Calculated properties

Compound & Symmetry & Functional & Result \\
\hline
monoclinic PbZn2SeTe2 & #8 & PBEsol & formation energy from the elements -0.34 eV/atom \\
AsSe4SF & P1 & rVV10 & density 4.172 g/cm^3; mean nearest-neighbor separation 2.199 Å; length of lattice vector a 4.098 Å; b-axis length 4.950 Å; unit-cell parameter c 9.061 Å; average nearest-neighbor distance for sulfur atoms 2.264 Å \\
tetragonal RbCdAs & #129 & LAK & formation energy from the elements -0.53 eV/atom \\
NaLuO2 & P63/mmc & r2SCAN & static ε_r 13.7 \\